First-principles data

DFT-r2SCAN gives K2Pt4As2P (I-4m2, no. 119) a shear modulus of 42 GPa and a Young's modulus of 112 GPa.